Computed values

At the GGA-PBEsol level, In4P3Sb (R3m) shows an elastic tensor component C44 of 23.59 GPa, a ν (Hill average) of 0.300, a hardness (Vickers, empirical estimate) of 4.043 GPa, a vL (polycrystal) of 4.296 km/s, an aggregate shear-wave velocity VS of 2.296 km/s and a θD from the mean sound velocity of 252.8 K.
According to HSE06+D3(BJ), BiIn2SbTe6 (Pm) has a calculated lowest direct band-gap energy E_dir of 0.645 eV.